formula  system  method  remark  height z (z = 0 at the top heavy atom of the adsorbate-free surface) [angstrom]
bare Cu(111)  C atom (bonded to N and 2 C; C-N 1.36 Å, C-C 1.39 to 1.41 Å) of intact adsorbed benzotriazole, coverage 1.14 per nm²  r²SCAN+rVV10  -  3.4
clean (010)-oriented NiSi surface (Pnma convention, b shorter than a and c)  Ti atom (in Cl3Ti; bonded to 3 Cl, and to 3 Si and 4 Ni of the surface) of reacted TiCl4 (split into Cl3Ti (on Ni and Si) and Cl (on Si)), at a coverage of 0.89/nm²  r²SCAN+rVV10  the thin slab distorts; the surface is metastable, as it has a lower form; other products may be lower  0.9
bare Ir(111) surface  N atom (bonded to 2 C and Ta; N-C 1.45 Å, N-Ta 2.08 Å) of intact adsorbed Ta(NMe2)5, at a coverage of 0.98/nm²  r²SCAN+rVV10  partly dissociated, with a bond stretched by over 18%  4.5
amorphous Al2O3 surface with F at an areal density of 7.2 atoms/nm²  Cl atom (bonded to Ta, and to Al of the surface; Cl-Ta 2.72 Å, Cl-surface Al 2.31 Å) of intact adsorbed TaCl5, at a coverage of 0.90/nm²  r²SCAN+rVV10  one small patch, and a learned potential made the glass; the surface is metastable, as it has a lower form; a bond of the surface opens  -1.2
AlN(0001) with 75% NH2 and 25% NH3 on the top-layer Al sites  Xe atom (no bond to the surface) of reacted XeF2 (split into Xe (with no bond to the surface), F (with no bond to the surface) and F (on Al)), at a coverage of 1.00/nm²  r²SCAN+rVV10  the slab has an unscreened polarization field; other products may be lower  3.2
bare W(110) surface  C atom (bonded to 2 H, C and Ru, and to 2 W of the surface) of intact adsorbed (2,4-dimethylpentadienyl)(ethylcyclopentadienyl)ruthenium, at a coverage of 0.88/nm²  r²SCAN+rVV10  partly dissociated, with a bond stretched by over 18%  2.2
0.5 ML O(3-fold hollow)/Mo(110)-(2×1)  F atom (in F3S; bonded to S; F-S 1.55 Å; one of 2 alike) of reacted SF6 (split into F3S (on O) and 3 × F (on Mo)), at a coverage of 0.89/nm²  r²SCAN+rVV10  other products may be lower  2.3
bare (010) β-Ga2O3  F atom (in C5HF6O2; bonded to C; F-C 1.33 Å; one of 3 alike) of reacted hexafluoroacetylacetone (enol) (split into C5HF6O2 (on Ga and O) and H (on O)), at a coverage of 0.73/nm²  r²SCAN+rVV10  the surface is metastable, as it has a lower form; other products may be lower  3.7
bare a-InGaZnO4  N atom (in C8H24N4Ta; bonded to 2 C and Ta; N-C 1.45 to 1.46 Å, N-Ta 2.00 Å; one of 2 alike) of the adsorbed product of the step Ta(NMe2)5 → Ta(NMe2)4* + NMe2*, at a coverage of 0.86/nm²  r²SCAN+rVV10  one small patch, and a learned potential made the glass; the product may have lower forms  2.4
clean m-HfO2(-111)  F atom (in F5W; bonded to W; F-W 1.86 Å; one of 2 alike) of reacted WF6 (split into F5W (on Hf and O) and F (on Hf)), at a coverage of 0.76/nm²  r²SCAN+rVV10  other products may be lower  2.8
bare CoSi2(111), ending in a Si-Co-Si trilayer  C atom (bonded to 3 C and N; C-C 1.52 to 1.53 Å, C-N 1.55 Å) of intact adsorbed SiH2(NHtBu)2, coverage 0.91 per nm²  r²SCAN+rVV10  at best metastable, as a reacted form is lower  3.3
bare, unpassivated (110) NiAl  O atom (bonded to C; O-C 1.15 Å; one of 2 alike) of intact adsorbed Co(CO)3(NO), at a coverage of 1.08/nm²  r²SCAN+rVV10  -  3.2
bare, unpassivated (100) TiN  N atom (bonded to 2 C and Hf, and to Ti of the surface; N-C 1.46 to 1.47 Å, N-Hf 2.20 Å, N-surface Ti 2.29 Å; one of 2 alike) of intact adsorbed Hf(NMe2)4, at a coverage of 0.86/nm²  r²SCAN+rVV10  -  2.3
α-cristobalite SiO2(101) slab with single (Q3) silanols at a coverage of 4.9 nm⁻²  N atom (in C4H13MoN2; bonded to 2 C and Mo; N-C 1.45 to 1.46 Å, N-Mo 1.89 Å) of the adsorbed product of the step O-Mo(NMe2)3* → O-MoH(NMe2)2* + MeN=CH2 (earlier: Mo(NMe2)4 binds at O-H and loses NMe2 as HNMe2), at a coverage of 0.61/nm²  r²SCAN+rVV10  not fully relaxed in its magnetic state; the product may have lower forms  2.8
clean C54-TiSi2(001)  Mo atom (in ClMoO2; bonded to 2 O and Cl, and to 2 Si and Ti of the surface) of reacted MoO2Cl2 (split into ClMoO2 (on Si and Ti) and Cl (on Ti)), at a coverage of 0.64/nm²  r²SCAN+rVV10  the thin slab distorts; the surface is metastable, as it has a lower form; other products may be lower  1.8
bare β-Si3N4(0001)  Cl atom (bonded to Si of the surface; Cl-surface Si 2.02 Å; one of 3 alike) of the adsorbed product of the step HfCl3* → HfCl2* + Cl* (earlier: HfCl4 dissociates at its bond to Cl), coverage 0.67 per nm²  r²SCAN+rVV10  the surface is metastable, as it has a lower form; the product may have lower forms  1.6
Ru(0001) surface with a monolayer of hydrogen adsorbed at fcc hollow sites  F atom (bonded to Ru of the surface; F-surface Ru 2.01 Å) of reacted ClF3 (split into ClF2 (on Ru) and F (on Ru)), at a coverage of 0.99/nm²  r²SCAN+rVV10  other products may be lower  1.9
hydroxylated monoclinic ZrO2(-111), with 4.5 bridging OH per nm²  F atom (bonded to Zr of the surface; F-surface Zr 2.20 Å) of reacted NF3 (split into NO (with O from the slab, with no bond to the surface) and 3 × F (on Zr)), coverage 0.75 per nm²  r²SCAN+rVV10  other products may be lower  0.6
bare cubic TaN(100), distorted  F atom (bonded to Ta of the surface; F-surface Ta 1.88 Å) of reacted NF3 (split into N (on Ta) and 3 × F (on Ta)), coverage 0.65 per nm²  r²SCAN+rVV10  the thin slab distorts; the surface is metastable, as it has a lower form; other products may be lower  1.5
bare, unpassivated (110) RuAl  Cl atom (in Cl3Nb; bonded to Nb; Cl-Nb 2.31 Å) of reacted NbCl5 (split into Cl3Nb (on Al and Ru) and 2 × Cl (on Al and Ru)), at a coverage of 1.00/nm²  r²SCAN+rVV10  other products may be lower  3.6
(OH + H)/Si(100)-(2×1) (one pair per dimer, all OH on one side of the row)  F atom (in C4F5; bonded to C; F-C 1.36 Å) of reacted hexafluorobutadiene (split into C4F5 (on Si) and F (on Si)), at a coverage of 0.85/nm²  r²SCAN+rVV10  other products may be lower  0.8
hydroxylated wurtzite ZnO(0001), with 5.6 bridging OH per nm²  Cl atom (bonded to Mo, and to Zn of the surface; Cl-Mo 2.69 Å, Cl-surface Zn 2.34 Å) of intact adsorbed MoO2Cl2, coverage 0.92 per nm²  r²SCAN+rVV10  the slab has an unscreened polarization field; partly dissociated, with a bond stretched by over 18%; a bond of the surface opens  1.0
4H-SiC(0001):H (one H on every first-layer Si)  Cl atom (in Cl3Hf; bonded to Hf; Cl-Hf 2.33 Å) of the adsorbed product of the step Si-H* + HfCl4 → Si-HfCl3* + HCl, at a coverage of 1.02/nm²  r²SCAN+rVV10  the product may have lower forms  3.8
hydroxylated anatase TiO2(001), with 4.7 terminal OH per nm²  N atom (in C11H24HfN3; bonded to 2 C and Hf; N-C 1.44 to 1.45 Å, N-Hf 2.01 Å) of reacted HfCp(NMe2)3 (turned into C11H24HfN3 (with H from the slab, on O)), coverage 0.78 per nm²  r²SCAN+rVV10  the real surface's full reconstruction is left out; other products may be lower  2.3
bare Al(111) surface  Cl atom (bonded to Al of the surface; Cl-surface Al 2.18 Å) of the adsorbed product of the step MoO2Cl* → MoO2* + Cl* (earlier: MoO2Cl2 dissociates at its bond to Cl), at a coverage of 0.91/nm²  r²SCAN+rVV10  the product may have lower forms  2.5